{"formula": "PtGeSe3", "sg": "C2/m", "case": "electrons", "xc": "HSE06 with spin–orbit coupling", "Seebeck coefficient at room temperature and a carrier concentration of 1e+18 cm⁻³ [μV K⁻¹]": -371, "Seebeck coefficient at room temperature and a carrier concentration of 1e+19 cm⁻³ [μV K⁻¹]": -182, "Seebeck coefficient at room temperature and a carrier concentration of 1e+20 cm⁻³ [μV K⁻¹]": -50, "Seebeck coefficient at room temperature and a carrier concentration of 1e+21 cm⁻³ [μV K⁻¹]": -45}